According to rev-vdW-DF2, the reaction CH2NH* → CH2N* + H* on Ir(111) (remark: not checked against measurements) has a surface reaction energy ΔE, each adsorbate in its own cell of 0.02 eV.
According to optB88-vdW//r2SCAN+rVV10, the reaction O-H* + Mo(C6H6)2 → O-Mo(C6H6)(C6H6·H)* on amorphous SiO₂ surface with an OH density of 4.1 nm⁻² (1.45 nm² cell) (remark: not checked against measurements; a structure isn't fully relaxed; one patch of a glass that a learned potential made; the slab has a lower form) has a reaction energy to the adsorbed products relative to the separated reactants (annealed surface) of -1.34 eV.
According to RPBE//rev-vdW-DF2, the reaction CH3CH2CH3* → CH3CH2CH2* + H* on N/Ti-terminated TiN(100) (remark: not checked against measurements) has a surface reaction energy ΔE, each adsorbate in its own cell of 1.24 eV.
According to r2SCAN+rVV10//rev-vdW-DF2, the reaction vtms* → Si(CH3)3* + CH2CH* on Cu(111) (vtms: vinyltrimethylsilane, SiC5H12) (remark: not checked against measurements) has a surface reaction energy ΔE, each adsorbate in its own cell of 0.26 eV.
At the RPBE//rev-vdW-DF2 level, the reaction CH3C(C)CH3* → CH3C(C)CH2* + H* on Ru(0001) (remark: not checked against measurements) shows a surface reaction energy ΔE, each adsorbate in its own cell of -0.04 eV.
According to rev-vdW-DF2//r2SCAN+rVV10, the reaction [I]* + HfCp(NMe2)3 → NMe2* + [I]Hf(C5H5)(NMe2)2 (HfCp(NMe2)3 = (cyclopentadienyl)tris(dimethylamido)hafnium) at a full inhibitor layer of iodoethane (bound by EtI → C2H5* + I*; 1.7 per nm²), less one molecule per cell, on amorphous HfO₂ surface with an OH density of 6.7 nm⁻² (1.19 nm² cell) (remark: not checked against measurements; one patch of a glass that a learned potential made; other bonds change too) has an overall reaction energy, separated reactants to separated products of -0.65 eV.
At the r2SCAN+rVV10//rev-vdW-DF2 level, the bond scission of adsorbed SiH₂F that gives SiH₂* and F* on molybdenum (111) (remark: not checked against measurements) shows a surface reaction energy ΔE, each adsorbate in its own cell of -0.08 eV.
At the rev-vdW-DF2 level, the reaction CFO* → CO* + F* on W(110) (remark: not checked against measurements) shows a surface reaction energy ΔE, each adsorbate in its own cell of -1.20 eV.
At the rev-vdW-DF2 level, the reaction cyclo[CH(Si)CHCHCHCH]* → (Cp)* + Si* on Si-terminated TaSi2(10-12) (remark: not checked against measurements) shows a surface reaction energy ΔE, each adsorbate in its own cell of 0.34 eV.
At the optB88-vdW//rev-vdW-DF2 level, CHOH* → CH* + OH* on Si/Ti-terminated Ti₅Si₃(0001) (remark: not checked against measurements; the program warned about an electronic state) shows a surface reaction energy ΔE, each adsorbate in its own cell of -2.43 eV.
According to optB88-vdW//r2SCAN+rVV10, the reaction BuSH → C4H9S* + H* (by C-H scission; BuSH = butanethiol) on bare Pt(111) (1.07 nm² cell) (remark: not checked against measurements; its electronic state is in doubt) has a reaction energy to the adsorbed products relative to the separated reactants (annealed surface) of -1.57 eV.
According to rev-vdW-DF2, SiI₃OCH₃* → CH₃O* + SiI₃* on Si-terminated NbSi₂(101̄2) (remark: not checked against measurements) has a surface reaction energy ΔE, each adsorbate in its own cell of -1.29 eV.
According to rev-vdW-DF2//r2SCAN+rVV10, the etch step (*Si)SiF3 + *Si-F → *Si-*Si + SiF4(g) (SiF4 leaving, with a neighbour's F; once the site has reacted with 2 F2) on (110) surface of silicon with every outermost atom terminated by a single fluorine atom (1.25 nm² cell) (remark: not checked against measurements; may include the relief of strain in an etched pit) has a reaction energy (to the adsorbed products, before desorption) of -1.25 eV.
At the ωB97M-V//r2SCAN+rVV10 level, the reaction AsH3 → AsH2* + H* on amorphous Al₂O₃ surface with an OH density of 7.2 nm⁻² (1.11 nm² cell) (remark: not checked against measurements; one patch of a glass that a learned potential made; the slab has a lower form) shows a ΔE, separated reactants → adsorbed products of 1.34 eV.
According to r2SCAN+rVV10//rev-vdW-DF2, the reaction RhCl3* + AlH2* → AlH2Cl* + RhCl2* on Al/Rh-terminated RhAl(110) (remark: this method puts whole depositions too far uphill) has a surface reaction energy ΔE, each adsorbate in its own cell of -1.54 eV.
At the r2SCAN+rVV10//rev-vdW-DF2 level, breakdown of CCHCHCHCCHCH₂CO already adsorbed on rhodium (111) into CH₂CHCCHCHCHC* and CO* (remark: not checked against measurements; the slab's lower magnetic state isn't used) shows a surface reaction energy ΔE, each adsorbate in its own cell of -0.92 eV.